Q: What does MS2 give for a neutral single vacancy (site 2 of 2) in R8 silicon (32-atom cell, from the pure elements) (remark: doubtful: it includes the strain energy of another functional's geometry)?
A: The formation energy is 3.8 eV.